* (010)-oriented Ti3VC2N2 surface (Cm), 7.4 Å film: BEEF-vdW (remark: doubtful: it includes the strain energy of another functional's geometry) surface energy 2.97 J/m2
* (100)-oriented orthorhombic silver indium selenide surface, 11.0 Å film: DFT (r2SCAN) surface energy 0.33 J/m2
* (001)-oriented VNbO4 surface (I4_1/a), 5.1 Å film: WC (remark: doubtful: it includes the strain energy of another functional's geometry) surface energy 0.71 J/m2
* (11-20)-oriented NiBiTe surface (P3m1), 4.0 Å film: DFT-LDA (remark: doubtful: it includes the strain energy of another functional's geometry) surface energy 0.65 J/m2
* (010)-oriented CsTlTeSe2 surface (C2/m), 5.4 Å film: r2SCAN+rVV10 surface energy 0.22 J/m2
* (001)-oriented TiGaAl surface (I4_1/amd), 18.0 Å film: SG4 surface energy 1.85 J/m2
* (101)-oriented Hf3Mn2Pd surface (P4/mmm), 9.0 Å film: hybrid DFT (HSE06) (remark: doubtful: it includes the strain energy of another functional's geometry) surface energy 1.34 J/m2
* SrCa2Zn3 (P4/mmm), (110) surface, 10.4 Å film: DFT (PBEsol) surface energy 0.69 J/m2
* (110)-oriented Zr5Ti4Ir4 surface (I4/m), 14.9 Å film: DFT-LDA (remark: doubtful: it includes the strain energy of another functional's geometry) surface energy 2.59 J/m2
* (100)-oriented YPd2Au8 surface (C2/m), 7.2 Å film: WC (remark: doubtful: it includes the strain energy of another functional's geometry) surface energy 1.57 J/m2
* AgCu3Al3 (R3m), (11-20) surface, 6.9 Å film: PET-MAD-S 1.6 (machine-learned potential) surface energy 1.24 J/m2
* (110)-oriented Sc2RuCo surface (P4/mmm), 11.1 Å film: PET-OMat-S (machine-learned potential) surface energy 1.69 J/m2
* (110)-oriented RhCu4Zn5 surface (P4/mmm), 4.2 Å film: BEEF-vdW (remark: doubtful: it includes the strain energy of another functional's geometry) surface energy 1.05 J/m2
* (110)-oriented GaAlGe surface (F-43m), 8.8 Å film: mBEEF (remark: doubtful: it includes the strain energy of another functional's geometry) surface energy 0.74 J/m2
* (110)-oriented ScTi4Ir5 surface (P4/mmm), 8.3 Å film: DFT (r2SCAN) surface energy 2.23 J/m2
* (110)-oriented Sc5Al3 surface (P4/mmm), 8.8 Å film: DFT-LDA (remark: doubtful: it includes the strain energy of another functional's geometry) surface energy 1.57 J/m2